{"formula": "ordered Zr3Ge0.5Si0.5", "sg": "P-6m2", "xc": "r2SCAN meta-GGA", "calculated density [g/cm^3]": 6.675, "nearest-neighbor distance averaged over all atoms [Å]": 2.975, "unit-cell parameter a [Å]": 6.117, "cell parameter along the c axis [Å]": 4.975, "mean distance between the germanium site and the 12 closest atoms [Å]": 3.040}
{"formula": "Ba2Y2O4IBr", "sg": "P4mm", "xc": "HSE06 hybrid DFT", "calculated density [g/cm^3]": 5.104, "nearest-neighbor distance averaged over all atoms [Å]": 2.569, "unit-cell parameter a [Å]": 4.108, "cell parameter along the c axis [Å]": 27.89, "mean distance between the barium site and the 4 closest atoms [Å]": 2.528}